Simulation summary

At the r2SCAN on HSE06 geometries level, Zr-site Sr paired with O-site N (Sr_Zr–N_O) in baddeleyite (zirconium(IV) oxide) (charge +2, spin 1/2, on the O site with 3 Zr at a mean 2.09 Å, about C1 symmetry, nucleus: Zr with 7 O at 2.01 to 2.32 Å and 1 N at 2.63 Å, 2.63 Å from the atom with the most spin) (remark: the isotropic part is numerically unsure by about 3 MHz; the isotropic part lacks core polarization; in a test radical the isotropic part was over 25% off the all-electron value) shows an a_iso(⁹¹Zr) of -9.45 MHz.